We ran HSE06+D3(BJ) on C$_6$H$_{10}$Cl$_4$N$_4$Pd in P-1, triclinic (remark: doubtful) and found that its hole mass (harmonic mean over directions) is 4.239 m_e.
We ran DFT-r2SCAN on Ga$_4$Al$_3$As$_7$ in R3, rhombohedral and found that its hole mass (harmonic mean over directions) is 0.188 m_e.
We ran DFT-HSE06 on 36H-SiC in P3m1 (+6.75% shear strain between [0001] and [11-20]) (remark: doubtful: the result may have an error that comes from the set-up or the analysis) and found that its hole mass (harmonic mean over directions) is 0.996 m_e. When unstrained SiC (4H, P63mc) is measured, the hole mass is 1 m_e (300 K).
When In$_2$Ga$_3$P$_4$Sb in Cm, monoclinic (+2.4% [010] uniaxial strain) is calculated with GAM, the hole mass (harmonic mean over directions) is 0.192 m_e.